Calculated properties

Ag8Hg4NiGe3O16 in P1, (-111) surface; DFT (r2SCAN); surface energy σ: 0.53 J/m²
triclinic LaBN₂ in P1̄, (12̄0) surface; DFT (r2SCAN); surface energy σ: 1.23 J/m²
In32P31N in P-43m, (110) surface; r2SCAN+rVV10; surface energy σ: 0.85 J/m²
triclinic Y₁₆Mo₁₅O₄₄(AsO₄) in P1̄, (011̄) surface; r2SCAN+U; surface energy σ: 1.56 J/m²
tetragonal RaAg₂GeS₄ in I4̄2m, (100) surface; DFT (r2SCAN) (remark: perhaps lowered by a distortion); surface energy σ: 0.33 J/m²
tetragonal Mg₈Pd₄₀Sb₇P in I4/mmm, (101) surface; DFT (r2SCAN); surface energy σ: 1.24 J/m²
cubic Mg₃Al₂ in P4₁32, (310) surface; DFT (r2SCAN); surface energy σ: 0.83 J/m²
tetragonal BaO2 in I4/mmm, (001) surface; r2SCAN+rVV10; surface energy σ: 0.49 J/m²
monoclinic NiGeO₃ in C2/c, (111̄) surface; r2SCAN+U+rVV10; surface energy σ: 1.47 J/m²
rhombohedral NaNdO₂ in R3̄m, (101̄7) surface; DFT (r2SCAN); surface energy σ: 0.75 J/m²
rhombohedral Nb₃W₅ in R3̄m, (022̄1) surface; DFT (r2SCAN); surface energy σ: 3.35 J/m²
monoclinic Ti₄Ge₃Si in P2₁/m, (014) surface; DFT (r2SCAN); surface energy σ: 1.23 J/m²
orthorhombic ScGeTe₄ in Cmc2₁, (011) surface; r2SCAN+D4; surface energy σ: 0.26 J/m²
orthorhombic Sr₄Cu₂O₇ in Cmmm, (100) surface; DFT (r2SCAN); surface energy σ: 0.64 J/m²
cubic Mn₆FeSnN₂ in Fm3̄m, (111) surface; DFT (r2SCAN); surface energy σ: 1.49 J/m²
Ca3Al2Ge2 in Immm, (001) surface; DFT (r2SCAN); surface energy σ: 0.54 J/m²
orthorhombic Mg₄TiN₄ in Cmcm, (110) surface; DFT (r2SCAN); surface energy σ: 1.36 J/m²
orthorhombic ZrMnAs in Pnma, (210) surface; r2SCAN+rVV10; surface energy σ: 1.59 J/m²
orthorhombic YPt₂Si in Pnma, (110) surface; DFT (r2SCAN); surface energy σ: 1.48 J/m²
tetragonal LaCdAsO in P4/nmm, (103) surface; r2SCAN+rVV10 (remark: may be polar); surface energy σ: 1.01 J/m²
tetragonal Ag₂BeSnS₄ in I4̄2m, (211) surface; r2SCAN+rVV10; surface energy σ: 0.65 J/m²
orthorhombic BiCuPtS₂ in Cmc2₁, (021) surface; DFT (r2SCAN); surface energy σ: 0.49 J/m²
InTaS2 in P-6m2, (0001) surface; DFT (r2SCAN); surface energy σ: 0.29 J/m²
zinc-blende GeSi in F-43m, (210) surface; DFT (r2SCAN); surface energy σ: 1.41 J/m²